Within HSE06, Mg₂Sc₆O (Fm3̄m) ((110) biaxial strain, ε = -4.5%) is found to have a D(E) averaged from about 0.2 eV below to about 0.2 eV above EF of 0.680 states/eV per atom, a strain-induced change in total energy of 43.31 meV per atom and an average in-plane stress (tensile positive) of -7.863 GPa.
Within BEEF-vdW, Ti₂SiAsTe₂ (P4̄m2) is found to have a D(E) averaged from about 0.2 eV below to about 0.2 eV above EF of 0.364 states/eV per atom, a polycrystalline shear modulus in the Voigt-Reuss-Hill approximation of 27.52 GPa, an aggregate Young's modulus Y (VRH) of 67.43 GPa, a c11 of 148.6 GPa, a c12 of 42.28 GPa and a c13 of 14.16 GPa.
LaPdCuZn (R3m) ((0001) biaxial strain, ε = -0.5%) was studied in r2SCAN+rVV10, where its D(E) averaged from about 0.2 eV below to about 0.2 eV above EF equals 0.574 states/eV per atom, its average electron speed at the Fermi level equals 5.180 10⁵ m/s, its strain-induced change in total energy equals 0.454 meV per atom and its average in-plane stress (tensile positive) equals -0.689 GPa.
Within OFR2, Ir6NiRu (Cmmm) (remark: doubtful: the average over energy may be far from the value at the Fermi level itself, and can even change the other way) is found to have a D(E) averaged from about 0.2 eV below to about 0.2 eV above EF of 1.132 states/eV per atom.
Ti₈Cr (I4/mmm) was studied in HSE06, where its D(E) averaged from about 0.2 eV below to about 0.2 eV above EF equals 1.062 states/eV per atom.
infinite-layer LaNiO₂ (under uniaxial strain of +2.4% in the [001] direction, other dimensions fixed) was studied in r2SCAN, where its D(E) averaged from about 0.2 eV below to about 0.2 eV above EF equals 0.124 states/eV per atom, its electron spin polarization in an energy window around EF equals 64.85 %, its maximum atom-resolved spin moment equals 0.934 μB, its strain-induced change in total energy equals 5.796 meV per atom and its uniaxial stress (tension positive) equals 5.703 GPa.
AlZrSc₅Sn (Amm2) was studied in LDA, where its D(E) averaged from about 0.2 eV below to about 0.2 eV above EF equals 1.636 states/eV per atom.
Hf₂C (P3̄m1) was studied in HSE06, where its D(E) averaged from about 0.2 eV below to about 0.2 eV above EF equals 0.493 states/eV per atom and its average electron speed at the Fermi level equals 4.287 10⁵ m/s.